DFT results

Task: estimate the r²SCAN with half a core hole result for an O atom (neighbours Ga at 1.86 Å (which has 4 O), Zn at 1.99 Å (4 O), In at 2.13 Å (5 O); 1.7 Å from the defect) at an O vacancy (charge +2; the missing O was bonded to 1 In, 1 Ga and 1 Zn; nearest metals Zn at 2.0 Å, In at 2.3 Å, Ga at 2.9 Å, Zn at 3.2 Å and Ga at 3.3 Å) in InGaZnO$_{4}$ in a low-density amorphous state at 4.75 g/cm³ (1 eV broadening, energies calibrated against the measured ZnO peak) (remark: not checked against measurements; a learned potential made the glass).
Answer: O K-edge absorption cross section at the 1st of 3 peaks 1.19 Mb, peak absorption cross section at the oxygen K edge (2nd peak out of 3) 0.65 Mb and photoabsorption cross-section σ at the 3rd of 3 O K-edge peaks 0.53 Mb